Calculations on a shorted capacitor of polar (Pca21) Hf0.5Zr0.5O2 (001) on Ti-ended TiN(111) and under Au(111) (8 cation planes thick, ordered alloy, rock-salt TiN and fcc Au strained to fit the film, abrupt single-domain model, polarization counted from cubic fluorite) with r²SCAN+rVV10 (remark: not checked against measurements) yield a lower principal strain of the bottom electrode to fit the film (positive if tensile) of 1.2 %, a higher principal strain of the bottom electrode to fit the film (positive if tensile) of 1.4 %, a lower principal strain of the top electrode to fit the film (positive if tensile) of 3.9 % and a higher principal strain of the top electrode to fit the film (positive if tensile) of 4.1 %.